DFT results

## C14N2H6SeO [P1]
PBEsol+D3(BJ) results
remark: doubtful
conduction-band effective mass: 0.51 m_0

## FeRh₅Ni₂ [I4/mmm]
GGA-PBEsol results
E_f: 0.01 eV per atom

## Hg₂Zn₂Se₃Te [C2]
r²SCAN results
hole effective mass (harmonic mean over directions): 0.106 m_0

## YFeGa [P4/nmm], +2% biaxial strain in the (110) plane, other dimensions held
PET-OMAD-S (machine-learned potential) results
energy difference ΔE with respect to the unstrained lattice: 7.543 meV atom⁻¹
half-trace of the in-plane stress tensor (compression negative): 3.256 GPa

## Zr₅SnN₈ [F4̄3m]
PET-OMAD-S (machine-learned potential) results
lowest ω_opt(Γ) (< 0 if imaginary): 87.08 cm⁻¹

## HfTiNi [Pnma]
r²SCAN results
E_f: -0.34 eV per atom

## CoNiZnO₄ [Imma], at 2.5 GPa
GGA-PBEsol results
calculated band-gap energy: 0.00 eV

## MoCo₅Al₂ [R3̄m]
r²SCAN results
remark: doubtful
E_f: -0.23 eV per atom

## ZrMn₆AlIn₃Sn₂ [P6̄m2], spins alternating (10-11) planes
r²SCAN results
magnetic moment per atom: 0.00 μB per atom

## PdPt₂Ni₄ [C2/m]
GGA-PBEsol results
crystal density: 13.91 g/cm3
average nearest-neighbor distance ⟨d_NN⟩: 2.478 Å
lattice constant a: 8.651 Å
b-axis length: 2.660 Å
length of lattice vector c: 7.600 Å
β angle of the conventional unit cell: 93.70 °

## Mn₂Fe₅Al [I4/mmm]
MACE-MPA-0 (machine-learned potential) results
E_f: -0.05 eV per atom

## BaSrBi2O6 [Cm]
GGA-PBEsol results
remark: doubtful: two programs disagree under PBEsol
median optical transition energy: 2.408 eV

## HfZr2TaSe8 [P2/m]
rev-vdW-DF2 results
E_f: -1.20 eV per atom

## SrLi2InGe [I4mm]
r²SCAN results
calculated band-gap energy: 0.00 eV

## Cs₂BaZn₂Te₄ [C2/m]
PBEsol+U results
remark: doubtful
conduction-band effective mass: 0.44 m_0

## C12H16NiO2S8 [P-1]
HSE06+D3(BJ) results
remark: without LO-TO splitting
maximum zone-center phonon frequency (no LO-TO splitting): 3157 cm⁻¹

## boron nitride [P6̄m2], +1% uniaxial strain along [1-100]
rev-vdW-DF2 results
remark: doubtful
hole effective mass (harmonic mean over directions): 0.936 m_0

## ZrNbS₄ [P2/m]
optB88-vdW results
average volume per atom: 21.1 Å^3/atom

## alpha2-trititanium aluminide, +1.8% shear strain between [1-100] and [0001]
HSE results
remark: doubtful: the k-mesh, or the interpolation on it, may be too coarse
shear stress component: 1.323 GPa

## PuIn₃ [Pm3̄m]
GGA-PBEsol results
remark: doubtful: the result may have an error that comes from the set-up or the analysis
maximum atom-resolved spin moment: 5.216 μB

## CN6O [Pnma], +0.75% biaxial strain in the (001) plane
rev-vdW-DF2 results
remark: doubtful
hole effective mass (harmonic mean over directions): 3.500 m_0

## Mg₂RuAl [P6₃/mmc]
HSE results
calculated band-gap energy: 0.00 eV

## Ba2SrCdTe4 [Imma], Imma order with 62% unlike pairs
DFT-LDA results
conduction-band effective mass: 0.12 m_0

## Co3Cu3Sn2 [Pmmm], +2% uniaxial strain along [010]
GGA-PBEsol results
DOS near E_F (about ±0.2 eV): 1.013 states/eV per atom
spin polarisation in the vicinity of the Fermi level: -46.11 %
maximum atom-resolved spin moment: 0.930 μB
energy difference ΔE with respect to the unstrained lattice: 1.814 meV atom⁻¹
σ (uniaxial, tension positive): 1.993 GPa

## CaBeAsH [P3m1]
SevenNet-0 (machine-learned potential) results
remark: without LO-TO splitting
maximum zone-center phonon frequency (no LO-TO splitting): 1249 cm⁻¹

## hafnia [Pnma]
GGA-PBEsol results
remark: doubtful
hole effective mass (harmonic mean over directions): 3.345 m_0

## C₃Se₈ [P1̄]
r²SCAN+D3(BJ) results
lattice constant a: 4.492 Å
b-axis length: 9.665 Å
length of lattice vector c: 12.40 Å
crystal density: 4.252 g/cm3
average nearest-neighbor distance ⟨d_NN⟩: 1.905 Å
shortest center-to-vertex distance in the C coordination polyhedron: 1.354 Å

## monoclinic Ba₂BiSbO₆
DFT-LDA results
remark: doubtful
conduction-band effective mass: 0.35 m_0

## YAlCl₆ [C2], +2% biaxial strain in the (001) plane, other dimensions held
HSE06+D3 results
conduction-band effective mass: 1.19 m_0

## HfPtSSe₃ [Pm]
MACE-MPA-0+D3(BJ) (machine-learned potential) results
G_Hill: 22.13 GPa
aggregate Young's modulus Y (VRH): 57.19 GPa
Hill-averaged Poisson ratio: 0.292

## ordered Cd₀.₇₅Hg₀.₂₅Te [Pc]
MS1 results
remark: doubtful: it includes the strain energy of another functional's geometry
E_f: -0.40 eV per atom

## Mo₂Co [I4/mcm], -0.75% uniaxial strain along [110]
r²SCAN results
lattice constant a: 5.891 Å
length of lattice vector c: 4.770 Å
crystal density: 10.06 g/cm3
average nearest-neighbor distance ⟨d_NN⟩: 2.478 Å
shortest center-to-vertex distance in the Mo coordination polyhedron: 2.516 Å
longest center-to-vertex distance in the Mo coordination polyhedron: 3.158 Å